First-principles data

Within GGA-PBEsol, a slab cut parallel to the (100) plane of Ta<sub>2</sub>WMn (about 9 Å thick ({110} on the underlying cubic axes), with Re for the outermost Mn) is found to have an average distance from each atom to its closest neighbor of 2.672 Å, a z<sub>max</sub> − z<sub>min</sub> of the atomic positions of 6.720 Å and a distance from a substituted site to the nearest host atom in the film of 2.656 Å.
The (010) surface of La8CuSn2 (space group P-1) (19.3 Å film) was studied in GGA-PBEsol, where its average distance from each atom to its closest neighbor equals 3.071 Å, its distance between the top and bottom atomic planes of the slab equals 17.87 Å and its shortest nearest-neighbor distance equals 2.793 Å.
A (100)-oriented surface of InAl<sub>2</sub>P<sub>2</sub>Sb (space group Imm2, no. 44) (12.3 Å film) was studied in HSE06, where its average distance from each atom to its closest neighbor equals 2.435 Å, its distance between the top and bottom atomic planes of the slab equals 11.26 Å and its shortest nearest-neighbor distance equals 2.325 Å.
A (110)-oriented surface of Hf<sub>5</sub>In<sub>3</sub> (space group P4/mmm, no. 123) (10.9 Å film) was studied in r²SCAN, where its average distance from each atom to its closest neighbor equals 3.050 Å, its distance between the top and bottom atomic planes of the slab equals 9.039 Å and its shortest nearest-neighbor distance equals 3.009 Å.
The (110) surface of HfPd2In (space group P4/mmm) (9.5 Å film) was studied in r²SCAN, where its average distance from each atom to its closest neighbor equals 2.736 Å, its distance between the top and bottom atomic planes of the slab equals 7.434 Å and its shortest nearest-neighbor distance equals 2.666 Å.
A (010) film of GdSi (about 8 Å thick, with Zr for the outermost Gd) was studied in GGA-PBEsol, where its average distance from each atom to its closest neighbor equals 2.610 Å, its z<sub>max</sub> − z<sub>min</sub> of the atomic positions equals 5.937 Å and its distance from a substituted site to the nearest host atom in the film equals 2.733 Å.
Within GGA-PBEsol, the (1 0 0) surface of Fe4Si2Tm (space group P4_2/mnm) (thickness t = 6.9 Å) is found to have an average distance from each atom to its closest neighbor of 2.346 Å, a distance between the top and bottom atomic planes of the slab of 6.716 Å and a shortest nearest-neighbor distance of 2.224 Å.
Within r²SCAN, the (11-20) surface of PtNi2Cu3 (space group P-6m2) (6.4 Å film) is found to have an average distance from each atom to its closest neighbor of 2.425 Å, a distance between the top and bottom atomic planes of the slab of 5.450 Å and a shortest nearest-neighbor distance of 2.292 Å.